Computed values

| crystal | space group | functional | remark | enthalpy of mixing ΔH_mix with respect to pure P63/mmc lithium and P63/mmc yttrium [meV/atom] |
|---|---|---|---|---|
| LiY3 | P63/mmc | WC | doubtful: it includes the strain energy of another functional's geometry | 189.8 |